Computed values

With RPBE//r2SCAN+rVV10, we obtain for the reaction O-WF5* + BEt3 → O-WEtF4* + BEt2F (ligand swap with a co-reactant; following O-H* + WF6 → O-WF5* + HF; the grafted W is bonded to one O of the surface) on hydroxylated α-cristobalite SiO₂(101) with 4.9 single silanols per nm² (1.63 nm² supercell) (remark: not checked against measurements) an adsorption energy before reaction (negative if bound) of 0.46 eV, a reaction energy (from the separated reactants to the separated products) of 0.52 eV, a reaction energy (from the separated reactants to the separated products, at the best site found) of 0.30 eV, a reaction energy (from the separated reactants to the adsorbed products, before desorption) of 1.04 eV and a desorption energy of the gaseous product of -0.52 eV.
Calculations on the etch step (*Si)2(*SiH)SiH + NH3(g) → (*Si)(*SiH)SiH(NH2) + *SiH (NH3 breaking the Si-Si back bond) on mono-H-terminated Si(100)-(2×1) (one H bonded to each dimer atom) (1.18 nm² supercell) with r2SCAN+rVV10 (remark: not checked against measurements) yield an adsorption energy before reaction (negative if bound) of -0.25 eV and a reaction energy (from the separated reactants to the product) of 0.29 eV.